Computed values

PBEsol (partly with r²SCAN force constants) + T-matrix and Boltzmann transport run on 3C-SiC (F-43m), Fe on Si's site, charge +2, 2 unpaired electrons, no free-carrier scattering, 1e20 defects/cm³ (remark: the same calculation in r2SCAN missed its lab check on dopants that give free carriers; the defect's scattering is probably a little low; leaves out scattering by the defect's spin or reorientation; may not be converged in the phonon mesh; from a small supercell, whose images affect the defect strongly) finished: relative reduction in κph (300 K) = 49 %, increase in thermal resistivity at 300 K = 2.0 m K/kW